Computed values

| crystal | space group | case | theory | remark | isotropic ²⁷Al hyperfine coupling a [MHz] | axial ²⁷Al hyperfine coupling b (A∥ = a + 2b) [MHz] |
|---|---|---|---|---|---|---|
| wurtzite AlN | P63mc | Mg on Al's site next to Zn on Al's site, charge -1, spin 1/2, about Cs symmetry, nucleus: Al with 4 N at 1.86 to 1.90 Å, 1.86 Å from the atom with the most spin, mean of 2 alike | HSE06 | the isotropic part lacks core polarization | -24.5 | 0.70 |
| α-Al₂O₃ | - | substitutional zinc on the aluminum site paired with substitutional germanium on the aluminum site (ZnAl–GeAl), charge +1, spin 1/2, about C1 symmetry, nucleus: Al with 6 O at 1.85 to 1.95 Å, 1.86 Å from the atom with the most spin | DD-PBE0 on HSE06 geometries | the isotropic part lacks core polarization | -11.6 | -0.41 |